Computed values

We ran r²SCAN+SOC on orthorhombic B3 C3 W4 (space group Amm2, no. 38) (1/1 SL) (remark: doubtful: the cells may differ in a second way, such as a distortion that only some of them made, so their differences needn't come from the stated change) and found that its DOS near E_F (about ±0.4 eV) is 0.350 states/eV per atom.
When tetragonal Co3 Ti1 (space group I4/mmm, no. 139) is calculated with LDA, the magnetic moment is 0.07 μB per atom.
When Nb2Mo2C3 (space group R3m) (4 + 4 superlattice) is calculated with HSE06, the formation energy per atom is -0.35 eV atom⁻¹.
When ZnCdSe2 (space group R3m) (1 + 1 superlattice) is calculated with PET-MAD-S 1.6 (machine-learned potential), the K_0 is 53 GPa.